Crystal; Symmetry; System; Method; Magnetic moment [μB per atom]
PdNi5 intermetallic; P-6m2, hexagonal; (11-20) facet, film thickness 7.6 Å; N12; 0.58